Ba6NiMn in P-31c by PBEsol (remark: not the ground state) => magnetization M 0.35 μB per atom
Sb2S3 in No. 167, 0.5 GPa by PBEsol (remark: doubtful: it relaxed to a cell whose proportions differ from the given one's by over 8%) => hole effective mass (harmonic mean over directions) 0.234 m0, median of the optical transition energies 2.679 eV
Ge2SiC in No. 166 by rSCAN => density of states within about 0.2 eV of the Fermi energy 0.189 states/eV per atom
CI5NS2 in No. 2 by r²SCAN+D3(BJ) => average volume per atom 37.0 Å³/atom
Al6NiRuTi4 in No. 44 by r²SCAN => calculated band gap 0.00 eV
C8H8OS2 in No. 2, +1.5% equibiaxial strain in (001) by TASK => conduction-band effective mass 5.83 m0
Fe2Np in No. 227 by PBEsol => unit-cell parameter a 6.801 angstrom, ρ_calc 14.73 g cm⁻³, mean nearest-neighbour (NN) spacing 2.543 angstrom [experiment: a = 7.14 Å (C15 Laves (MgCu2 type))]
In6Sr2Si in No. 164 by LDA (remark: doubtful: it includes the strain energy of another functional's geometry) => enthalpy of formation -0.29 eV per atom
Sc5PSe4 in No. 87, 2 GPa by PBEsol => average volume per atom 19.0 Å³/atom
VCoO3F in No. 36 by PBE+U => enthalpy of formation -2.04 eV per atom
In5AlP6 in C2/m by PET-MAD-S 1.6 (machine-learned potential) => average volume per atom 19.9 Å³/atom
CoRu3MoTi3 in No. 99 by PBEsol (remark: without LO-TO splitting) => highest phonon wavenumber at q = 0 (without LO–TO splitting) 350 cm⁻¹
ZnFe3 in No. 71 by PBEsol => calculated band gap 0.00 eV
NbMoC2 in P-6m2 by PBEsol => elastic tensor component C13 161.5 GPa, elastic tensor component C33 803.7 GPa, elastic tensor component C44 150.6 GPa, Hill-averaged Poisson ratio 0.278, polycrystalline longitudinal sound velocity 8.190 km s⁻¹, transverse elastic wave velocity in the polycrystal 4.544 km s⁻¹
W3NbSe7Te in No. 156 by PBEsol+DMFT => largest local d moment surviving at long times in the paramagnet 0.302 μB, maximum short-time (τ = 0) d-shell moment 1.736 μB, mass enhancement m*/m 1.142
ScInSe2O8 in P-3m1 by mTASK => conduction-band effective mass 1.00 m0